Compound; Space group; System; Theory; Remark; top zone-centre optical mode [cm-1]
RuHfSr2O6; I4/m; -; MACE-MPA-0 (machine-learned potential); without LO-TO splitting; 730
Ge2Si; C2/m; +1% biaxial strain in the (001) plane; PBEsol; without LO-TO splitting; 451
TaCuRbN2; P-4m2; -; MACE-MPA-0 (machine-learned potential); without LO-TO splitting; 388
MoWS2Se2; P3m1; biaxially strained by +2.4% in the (0001) plane; GFN1-xTB (tight binding); without LO-TO splitting; 407
CuCoFe2; P2/m; -; EAM (force field); without LO-TO splitting; 291
NbZr4HfN6; Cm; -; PET-MAD-S 1.6 (machine-learned potential); without LO-TO splitting; 516
SnMg4SiO8; F-43m; -; PBEsol; without LO-TO splitting; 777
PbBaF4; R-3m; same cell size and shape as SrPbF4; SevenNet-l3i5 (machine-learned potential); without LO-TO splitting; 328